First-principles data

Formula; Symmetry; Case; Method; Result
Ti2ZrSe6; P-3m1; -; r2SCAN+D3(BJ); "density 5.294 g/cm³; mean distance to the nearest neighbour 2.597 Å; lattice constant a 3.629 Å; lattice constant c 18.17 Å; mean distance from the Ti site to its 6 nearest neighbours 2.567 Å"
YFCl2; P63/mmc; -; HSE06+D3; "density 3.425 g/cm³; mean distance to the nearest neighbour 2.549 Å; lattice constant a 3.897 Å; lattice constant c 13.18 Å; mean distance from the Cl site to its 6 nearest neighbours 2.848 Å"
Ga12Ru3Fe; Amm2; -; HSE06 hybrid DFT; "density 7.299 g/cm³; mean distance to the nearest neighbour 2.416 Å; lattice constant a 6.645 Å; lattice constant b 9.035 Å; lattice constant c 9.062 Å; mean distance from Fe to its 9 nearest neighbours 2.478 Å"
AlHfSr2O6; Fm-3m; -; r2SCAN meta-GGA; "density 6.410 g/cm³; mean distance to the nearest neighbour 2.091 Å; lattice constant a 7.905 Å; mean distance from the Hf site to its 6 nearest neighbours 2.057 Å"
AgScS2; I-42d; -; HSE06 hybrid DFT; "density 3.680 g/cm³; mean distance to the nearest neighbour 2.481 Å; lattice constant a 5.805 Å; lattice constant c 11.62 Å; mean distance from Sc to its 4 nearest neighbours 2.446 Å"
AgYSeS; P3m1; (2+2) SL; r2SCAN meta-GGA; "density 5.144 g/cm³; mean distance to the nearest neighbour 2.624 Å; lattice constant a 4.110 Å; lattice constant c 13.59 Å; mean distance from S to its 4 nearest neighbours 2.672 Å; mean distance from Se to its 4 nearest neighbours 2.760 Å"
Sc4P3N; Pm-3m; -; r2SCAN meta-GGA; "density 3.484 g/cm³; mean distance to the nearest neighbour 2.576 Å; lattice constant a 5.151 Å; mean distance from N to its 6 nearest neighbours 2.576 Å; mean distance from P to its 6 nearest neighbours 2.576 Å"
Cd2Hg2SSe3; P3m1; -; HSE06 hybrid DFT; "density 6.552 g/cm³; mean distance to the nearest neighbour 2.626 Å; lattice constant a 4.313 Å; lattice constant c 14.08 Å; mean distance from the Hg site to its 4 nearest neighbours 2.650 Å"
Al2VZr; I4/mmm; -; r2SCAN meta-GGA; "density 4.880 g/cm³; mean distance to the nearest neighbour 2.856 Å; lattice constant a 4.039 Å; lattice constant c 8.181 Å; mean distance from the Zr site to its 12 nearest neighbours 2.868 Å"
Sn4PtPd; P4/mmm; -; r2SCAN meta-GGA; "density 9.442 g/cm³; mean distance to the nearest neighbour 2.809 Å; lattice constant a 4.583 Å; lattice constant c 6.502 Å; mean distance from the Pt site to its 8 nearest neighbours 2.810 Å"
PdZr2Si2; C2/m; -; r2SCAN meta-GGA; "density 6.746 g/cm³; mean distance to the nearest neighbour 2.557 Å; mean distance from Pd to its 4 nearest neighbours 2.435 Å"
Mo3Ta2HfC6; P4/mmm; -; r2SCAN meta-GGA; "density 11.40 g/cm³; mean distance to the nearest neighbour 2.202 Å; lattice constant a 3.137 Å; lattice constant c 13.32 Å; mean distance from the Mo site to its 6 nearest neighbours 2.219 Å"
MgSr2O2ClBr; I4mm; -; r2SCAN meta-GGA; "density 4.303 g/cm³; mean distance to the nearest neighbour 2.427 Å; lattice constant a 4.087 Å; lattice constant c 16.03 Å; mean distance from the Mg site to its 4 nearest neighbours 2.044 Å"
cubic ZrCaF6; Fm-3m; +0.8% equibiaxial strain in (001); r2SCAN meta-GGA; "density 2.583 g/cm³; mean distance to the nearest neighbour 2.047 Å; shortest distance from Ca to its first shell of neighbours 2.247 Å; longest distance from Ca to its first shell of neighbours 2.279 Å; strain normal to the (001) plane -0.105 %"
AuCa2As; Fm-3m; -; r2SCAN meta-GGA; "density 6.180 g/cm³; mean distance to the nearest neighbour 3.132 Å; lattice constant a 7.233 Å; mean distance from the As site to its 8 nearest neighbours 3.132 Å"
Y4Au3Cd; P4/mmm; -; r2SCAN meta-GGA; "density 9.235 g/cm³; mean distance to the nearest neighbour 3.098 Å; lattice constant a 3.615 Å; lattice constant c 14.57 Å; mean distance from the Cd site to its 8 nearest neighbours 3.242 Å"